PBEsol + transition-state theory with r²SCAN vibrations gives tetragonal MoSi2 (molybdenum disilicide) (space group I4/mmm) (Si-rich by 0.2 at.%) (remark: the same calculation in r2SCAN missed its lab check on diffusion in compounds; a lower path may exist; may not be converged with the cell's size) a Arrhenius activation energy at 300 °C of the net-transport (not tracer) diffusivity of Mo (along c) of 6.43 eV, a log10 of the net-transport (not tracer) diffusivity of Mo in cm²/s at 100 °C (along c) of -89.2, a log10 of the net-transport (not tracer) diffusivity of Mo in cm²/s at 300 °C (along c) of -58.8 and a log10 of the net-transport (not tracer) diffusivity of Mo in cm²/s at 400 °C (along c) of -50.4.